Simulation summary

[BEEF-vdW] U2Rh2In (P4/mbm): net moment = 0.76 μB per atom
[r2SCAN] (101) ThFe2Ge2 surface (#139), 11.3 Å thick film: net moment = 0.93 μB per atom
[r²SCAN+rVV10] LiFeSi2O6 (C2/c), (001) surface, 9.9 Å film (remark: not the ground state): net moment = 0.50 μB per atom
[v2-sregTM] NdCoAsO (#129): net moment = 0.88 μB per atom
[HISS] (100) Mg4NiO5 surface (#12), 8.6 Å thick film: net moment = 0.20 μB per atom
[BEEF-vdW] (110) SrMoF6 surface (#87), 13.0 Å thick film: net moment = 0.16 μB per atom
[HSE06] (110) FeCoPt4Ni4 surface (#99), 3.8 Å thick film: net moment = 1.12 μB per atom
[r2SCAN] (11-20) IrRhCoNi surface (#160), 3.9 Å thick film: net moment = 1.03 μB per atom
[PBEsol] Rh2Co5Ni (#160): net moment = 1.27 μB per atom
[PBEsol] Hf5Co4Pd (P4/mmm): net moment = 0.21 μB per atom
[PBEsol+SOC] plutonium oxyfluoride (#129): net moment = 1.56 μB per atom
[PBEsol] GdBiS3 (#8): net moment = 1.40 μB per atom
[r²SCAN+rVV10] (10-10) Ti2Co3Ga surface (#164), 10.6 Å thick film (remark: doubtful): net moment = 0.38 μB per atom
[HSE06] Li2MnBr2Cl2 (#25): net moment = 0.71 μB per atom
[PBEsol] (0001) FeCu2Al4 surface (#166), 13.2 Å thick film: net moment = 0.11 μB per atom
[HSE06] (110) Ti4CoZn3 surface (#123), 6.4 Å thick film: net moment = 0.42 μB per atom
[r2SCAN] Co4Zn (I4/m): net moment = 1.39 μB per atom
[LDA] Ce2InGe2 (P4/mbm): net moment = 0.21 μB per atom
[PBEsol] (11-20) CoNi3 surface (#166), 6.1 Å thick film: net moment = 0.95 μB per atom
[HSE06] Ca3MnGa3Ge2 (#189): net moment = 0.43 μB per atom
[PBEsol] SmCoGe, (100) surface slab, roughly 11 Å in thickness, outermost Ge sites occupied by Sn (remark: doubtful): net moment = 1.78 μB per atom
[PBEsol+SOC] CoPd2CuO (#123): net moment = 0.29 μB per atom
[HSE06] (010) Pt3Ni2Al surface (#65), 11.6 Å thick film (remark: doubtful: the cells may be in different spin or electronic states, so their differences needn't come from the stated change): net moment = 0.47 μB per atom
[PBEsol] CoO (P63mc), (10-10) surface, 11.7 Å film (remark: not the ground state; doubtful): net moment = 0.62 μB per atom
[PBEsol] (010) LaCrOSe2 surface (#12), 5.8 Å thick film: net moment = 0.73 μB per atom
[PBEsol+SOC] (0001) Pd3Ni surface (#194), 4.4 Å thick film: net moment = 0.50 μB per atom
[PBEsol] (010) FeCoSi surface (#62), 3.7 Å thick film: net moment = 1.14 μB per atom
[HSE06] (010) Sr2CeIrO6 surface (#14), 5.8 Å thick film: net moment = 0.10 μB per atom
[PBEsol] Cr6Rh5Pt (#71) (remark: doubtful: the cells may be in different spin or electronic states, so their differences needn't come from the stated change): net moment = 0.00 μB per atom
[LDA+U+SOC] neptunium trichloride (#176): net moment = 0.88 μB per atom
[HSE06] (100) nickel antimonate surface (#136), 9.3 Å thick film: net moment = 0.22 μB per atom
[r2SCAN] TiNbAu8 (#83): net moment = 0.14 μB per atom